Computed values

HfTi8 (I4/mmm); r2SCAN; density of electronic states at εF: 1.55 per eV per atom
La6Rh2IrTe3 (C2/m); r²SCAN+rVV10; density of electronic states at εF: 0.64 per eV per atom
AgHf3N (Cmcm); r2SCAN; density of electronic states at εF: 0.60 per eV per atom
Na2PaScSe4 (P2/m); r2SCAN; density of electronic states at εF: 0.37 per eV per atom